Computed values

orthorhombic Sc<sub>6</sub>IrAg<sub>5</sub> (Immm, orthorhombic) | HSE06 | density of electronic states g(E) within roughly 0.4 eV on either side of the Fermi level 0.561 states/eV per atom
cubic RuFeAl<sub>2</sub> (Fm-3m, cubic), Ge substitutional on Al, 1 in 16 | GGA-PBEsol | density of electronic states g(E) within roughly 0.4 eV on either side of the Fermi level 0.992 states/eV per atom | spin polarization near E<sub>F</sub> -53.02 % | total spin magnetic moment of the cell 8.481 μB | largest atomic spin magnetic moment 1.284 μB
hexagonal CuTiGe (P6<sub>3</sub>mc, hexagonal), neutral antisite Cu on the Ge sublattice, 36-atom cell | r²SCAN+SOC | density of electronic states g(E) within roughly 0.4 eV on either side of the Fermi level 0.468 states/eV per atom
LaGa3 (P63/mmc) | rMS-RPBEl | density of electronic states g(E) within roughly 0.4 eV on either side of the Fermi level 0.302 states/eV per atom
CsCl-type RhIn | LDA | density of electronic states g(E) within roughly 0.4 eV on either side of the Fermi level 0.522 states/eV per atom
monoclinic Sc<sub>2</sub>Cu<sub>2</sub>Si<sub>3</sub> (P2<sub>1</sub>/m, monoclinic) | HSE06 | density of electronic states g(E) within roughly 0.4 eV on either side of the Fermi level 0.214 states/eV per atom
cubic Sc<sub>3</sub>SnO (Pm-3m, cubic) | HSE06 | density of electronic states g(E) within roughly 0.4 eV on either side of the Fermi level 0.787 states/eV per atom
monoclinic Hf<sub>6</sub>ZrN<sub>7</sub> (C2/m, monoclinic) | AM05 | density of electronic states g(E) within roughly 0.4 eV on either side of the Fermi level 0.311 states/eV per atom
filled skutterudite PrRu4P12, neutral antisite phosphorus on the ruthenium sublattice (P_Ru), periodic cell with 34 atoms | PBEsol+SOC | density of electronic states g(E) within roughly 0.4 eV on either side of the Fermi level 0.410 states/eV per atom | total spin magnetic moment of the cell 4.707 μB | largest atomic spin magnetic moment 2.006 μB | maximum magnitude of the site-projected orbital moment 1.353 μB
tetragonal Pd<sub>9</sub>Cu<sub>2</sub>Zn (P4/mmm, tetragonal) | rMS-RPBEl | density of electronic states g(E) within roughly 0.4 eV on either side of the Fermi level 0.890 states/eV per atom
monoclinic Hf<sub>2</sub>Ti<sub>4</sub>In<sub>3</sub> (C2/m, monoclinic) | LDA | density of electronic states g(E) within roughly 0.4 eV on either side of the Fermi level 1.062 states/eV per atom
rock-salt indium(III) arsenide, Cd substitutional on In, 1 in 16 | TASK | density of electronic states g(E) within roughly 0.4 eV on either side of the Fermi level 0.479 states/eV per atom
tetragonal V<sub>2</sub>MoSi (P4<sub>2</sub>/mmc, tetragonal) | r²SCAN+SOC | density of electronic states g(E) within roughly 0.4 eV on either side of the Fermi level 0.743 states/eV per atom
tetragonal VMn<sub>2</sub>Zn (P4/mmm, tetragonal), neutral antisite Zn on the vanadium sublattice, 32-atom cell | r²SCAN (remark: doubtful) | density of electronic states g(E) within roughly 0.4 eV on either side of the Fermi level 0.466 states/eV per atom | spin polarization near E<sub>F</sub> -4.70 % | total spin magnetic moment of the cell 37.65 μB | largest atomic spin magnetic moment 3.555 μB
cubic Yb<sub>2</sub>MnS<sub>4</sub> (Fd-3m, cubic) | GGA-PBEsol (remark: doubtful) | density of electronic states g(E) within roughly 0.4 eV on either side of the Fermi level 2.271 states/eV per atom | spin polarization near E<sub>F</sub> 72.60 %
orthorhombic ruthenium diboride, W substitutional on Ru, 1 in 8 | LDA | density of electronic states g(E) within roughly 0.4 eV on either side of the Fermi level 0.209 states/eV per atom
tetragonal TaIrNiZn (I-4m2, tetragonal), Pt substitutional on Ir, 1 in 8 | r²SCAN | density of electronic states g(E) within roughly 0.4 eV on either side of the Fermi level 0.569 states/eV per atom
NiAs-type titanium monoselenide, Mg substitutional on Ti, 1 in 18 | GGA-PBEsol | density of electronic states g(E) within roughly 0.4 eV on either side of the Fermi level 0.659 states/eV per atom
Rb2NaVF6 (Fm-3m) | r²SCAN | density of electronic states g(E) within roughly 0.4 eV on either side of the Fermi level 0.419 states/eV per atom | spin polarization near E<sub>F</sub> 100 % | largest atomic spin magnetic moment 1.874 μB
TaW3Se7Te (P3m1), Bi substituting for Te, 1 in 4 | r²SCAN+rVV10 | density of electronic states g(E) within roughly 0.4 eV on either side of the Fermi level 0.174 states/eV per atom
trigonal Y<sub>3</sub>IrPd<sub>2</sub>Al<sub>3</sub> (P31m, trigonal), Pt substitutional on Pd, 1 in 6 | r²SCAN-L | density of electronic states g(E) within roughly 0.4 eV on either side of the Fermi level 0.691 states/eV per atom
tetragonal BaPtSi<sub>3</sub> (I4mm, tetragonal), neutral antisite Pt on the Si sublattice (5-fold site), 25-atom cell | GGA-PBEsol | density of electronic states g(E) within roughly 0.4 eV on either side of the Fermi level 0.322 states/eV per atom
trigonal Y<sub>3</sub>PdNiCuAl<sub>3</sub> (P3, trigonal), neutral Ni self-interstitial, 27-atom cell | r²SCAN+rVV10 | density of electronic states g(E) within roughly 0.4 eV on either side of the Fermi level 0.602 states/eV per atom
tetragonal Y<sub>2</sub>InSn<sub>2</sub> (P4/mbm, tetragonal) | HSEsol | density of electronic states g(E) within roughly 0.4 eV on either side of the Fermi level 0.423 states/eV per atom
Zr2TiVC4 (R3m), W substituting for V, 1 in 4 | GGA-PBEsol | density of electronic states g(E) within roughly 0.4 eV on either side of the Fermi level 0.284 states/eV per atom
hexagonal Laves phase Be<sub>2</sub>W, neutral Be-site vacancy (site 2 of 2), 36-atom cell | HSE12s+SOC | density of electronic states g(E) within roughly 0.4 eV on either side of the Fermi level 0.194 states/eV per atom
hexagonal Ti<sub>3</sub>Cr<sub>2</sub>Si<sub>3</sub> (P6<sub>3</sub>/mcm, hexagonal), neutral Si-site vacancy, 32-atom cell | GGA-PBEsol (remark: doubtful: the average over energy may be far from the value at the Fermi level itself, and can even change the other way) | density of electronic states g(E) within roughly 0.4 eV on either side of the Fermi level 0.758 states/eV per atom
orthorhombic Ru<sub>6</sub>Al<sub>5</sub>P (Immm, orthorhombic), neutral antisite Al on the Ru sublattice (next to 6 Al, 2 P and 6 Ru), 24-atom cell | HSE06 | density of electronic states g(E) within roughly 0.4 eV on either side of the Fermi level 0.189 states/eV per atom
tetragonal La<sub>2</sub>Pt<sub>4</sub>Al<sub>3</sub>Sn (P-4m2, tetragonal), Zn substitutional on Al (4-fold site), 16.7% Zn | r²SCAN | density of electronic states g(E) within roughly 0.4 eV on either side of the Fermi level 0.529 states/eV per atom
tetragonal Co<sub>3</sub>CuAl<sub>4</sub> (P4/mmm, tetragonal), Cd substitutional on Al (13-fold site), 1 in 16 | r²SCAN | density of electronic states g(E) within roughly 0.4 eV on either side of the Fermi level 0.364 states/eV per atom
orthorhombic Ru<sub>2</sub>Si (Pnma, orthorhombic), Ni substitutional on Si, 1 in 8 | TASK | density of electronic states g(E) within roughly 0.4 eV on either side of the Fermi level 0.812 states/eV per atom
cubic Fe<sub>11</sub>Si<sub>5</sub> (Pm-3m, cubic) | mBEEF | density of electronic states g(E) within roughly 0.4 eV on either side of the Fermi level 0.575 states/eV per atom | spin polarization near E<sub>F</sub> 56.82 % | largest atomic spin magnetic moment 2.850 μB